Q: What does r2SCAN meta-GGA give for MgGeAl2In2O8 (Cm)?
A: The volume per atom is 11.4 A^3/atom.

Q: What does rVV10 give for Nb2WReSe8 (Pmm2)?
A: The volume per atom is 21.9 A^3/atom.

Q: What does HSE06 hybrid DFT give for Hf<sub>4</sub>NiAs (P4/mcc, No. 124)?
A: The density of states within about 0.4 eV of the Fermi energy is 0.572 states/eV per atom.

Q: What does r2SCAN meta-GGA give for Fe2Pd2Ni5 (C2/m)?
A: The magnetic moment is 1.15 μB/atom.

Q: What does DFT-LDA give for Heusler TiCo<sub>2</sub>Al (Fm-3m, No. 225) (uniaxial [001] strain of +3%, laterally clamped)?
A: The magnetic moment is 0.07 μB/atom.
As measured, unstrained TiCo2Al (L2_1, Fm-3m) has a saturation moment per atom of 0.177 μB.

Task: estimate the vdW-DF3-opt2 result for Ca<sub>2</sub>Mg<sub>2</sub>SiGe (Cm, No. 8) (remark: doubtful: it includes the strain energy of another functional's geometry).
Answer: enthalpy of formation -0.55 eV per atom

Q: What does PBEsol+D3(BJ)+U+SOC give for Cs<sub>2</sub>Ba<sub>2</sub>AsSb (P4mm, No. 99)?
A: The computed energy band gap is 0.82 eV.

Q: What does r2SCAN meta-GGA give for Y<sub>4</sub>PdPtAl<sub>2</sub> (Pmm2, No. 25)?
A: The volume per atom is 23.6 A^3/atom.

Task: estimate the r2SCAN meta-GGA result for Ti<sub>2</sub>Nb<sub>2</sub>CrN<sub>5</sub> (R3m, No. 160).
Answer: density of states within about 0.4 eV of the Fermi energy 0.389 states/eV per atom, spin polarization around the Fermi energy 1.35 %, largest single-site spin moment (m<sub>max</sub>) 2.499 Bohr magnetons and relative energy vs. the R-3m ordering with 29% heteroatomic pairs 7.911 meV per atom

Q: What does SevenNet-0 (machine-learned potential) give for TaMo<sub>15</sub> (Pm-3m, No. 221) ((001) plane strained biaxially by +1.5%)?
A: The volume per atom is 16.2 A^3/atom.

Task: estimate the HSE06 hybrid DFT result for Y3Sc2InN6 (Pmm2).
Answer: computed energy band gap 1.53 eV

Q: What does EAM (force field) give for PtAg5 (P-62m)?
A: The modulus of rigidity (Hill average) is 38.57 GPa, the E<sub>VRH</sub> is 104.6 GPa, the elastic stiffness constant C<sub>11</sub> is 182.4 GPa, the elastic stiffness constant C<sub>12</sub> is 104.2 GPa, the elastic stiffness constant C<sub>13</sub> is 77.13 GPa and the elastic stiffness constant C<sub>33</sub> is 210.0 GPa.

Task: estimate the PET-OMat-S (machine-learned potential) result for Cd4Hg2S5Se (P3m1).
Answer: elastic stiffness constant C<sub>44</sub> 14.71 GPa, Voigt-Reuss-Hill Poisson ratio ν<sub>VRH</sub> 0.352, longitudinal acoustic velocity (polycrystalline average) 3.606 km s⁻¹, polycrystalline transverse sound velocity 1.723 km s⁻¹ and θ<sub>D</sub> from the mean sound velocity 192.2 K

Task: estimate the HSE06 hybrid DFT result for HgZn<sub>3</sub>S<sub>4</sub> (Amm2, No. 38) (Ima2 site ordering).
Answer: enthalpy of formation -0.74 eV per atom

Q: What does PET-OMAD-S (machine-learned potential) give for Pt<sub>7</sub>Cu (Fm-3m, No. 225) (uniaxial strain ε = +1% along [111])?
A: The E(ε) − E(0) is 1.064 meV per atom and the σ (uniaxial, tension positive) is 2.309 GPa.

Q: What does rVV10 give for C8H6I4 (P-1)?
A: The frequency of the lowest Γ-point optical mode (negative values denote imaginary frequencies) is 28.15 cm-1.

Q: What does SevenNet-l3i5 (machine-learned potential) give for Nb<sub>2</sub>Ti<sub>4</sub>Ta<sub>3</sub> (P-3m1, No. 164)?
A: The volume per atom is 17.7 A^3/atom.

Q: What does MS1 give for MoIr (Pnma, No. 62)?
A: The computed energy band gap is 0.00 eV.
As measured, MoIr (Pmma) has a band gap of 0 eV (a metal, no gap).

Task: estimate the DFT (PBEsol) result for Hf<sub>3</sub>Mo<sub>4</sub> (I4/mmm, No. 139).
Answer: volume per atom 17.3 A^3/atom

Task: estimate the DFT (PBEsol) result for Pt<sub>5</sub>Ag<sub>3</sub> (R-3m, No. 166).
Answer: enthalpy of formation -0.02 eV per atom

Q: What does vdW-DF2 give for C<sub>4</sub>H<sub>4</sub>N<sub>6</sub>S<sub>2</sub> (C2/c, No. 15) (under an applied pressure of 8 GPa) (remark: doubtful)?
A: The directional harmonic mean hole mass ⟨1/m<sub>h</sub>*⟩⁻¹ is 2.080 m₀.

Q: What does AM05 give for La<sub>2</sub>YSbP (Pmc2<sub>1</sub>, No. 26)?
A: The density of states within about 0.2 eV of the Fermi energy is 0.914 states/eV per atom.

Task: estimate the PET-OMat-S (machine-learned potential) result for Hf<sub>6</sub>CrOsRu<sub>4</sub> (Immm, No. 71).
Answer: enthalpy of formation -0.63 eV per atom

Q: What does HSE06 hybrid DFT give for Li<sub>2</sub>CaAg<sub>2</sub>P<sub>2</sub> (R-3m, No. 166) ((10-10) plane strained biaxially by -1.6%)?
A: The density of states within about 0.2 eV of the Fermi energy is 0.025 states/eV per atom.

Task: estimate the SevenNet-0 (machine-learned potential) result for Y<sub>2</sub>CoMnCSi<sub>2</sub> (Cm, No. 8).
Answer: enthalpy of formation -0.70 eV per atom

Q: What does AM05 give for TaCr<sub>3</sub>Al<sub>2</sub>C<sub>2</sub> (P3m1, No. 156)?
A: The volume per atom is 11.7 A^3/atom.

Q: What does r2SCAN meta-GGA give for TaCo<sub>2</sub> (Fd-3m, No. 227) (under an applied pressure of 6 GPa)?
A: The magnetic moment is 1.03 μB/atom.

Q: What does DFT (PBEsol) give for Li<sub>2</sub>AgAsI<sub>6</sub> (R-3, No. 148)?
A: The computed direct gap E<sub>g</sub>,dir is 1.913 eV.

Task: estimate the DFT (PBEsol) result for In<sub>6</sub>NSb<sub>5</sub> (Pmmm, No. 47).
Answer: volume per atom 24.3 A^3/atom

Q: What does DFT (PBEsol) give for B20 CoGe (P213) (-2.4% biaxial strain in the (001) plane)?
A: The volume per atom is 11.7 A^3/atom.

Task: estimate the HSE06+D3(BJ) result for Te₂SbAsCl₂ (Cm).
Answer: frequency of the lowest Γ-point optical mode (negative values denote imaginary frequencies) 26.19 cm-1

Task: estimate the r2SCAN0 result for CO2 (Pbcn) (-1.5% biaxial strain in the (100) plane).
Answer: computed direct gap E<sub>g</sub>,dir 9.490 eV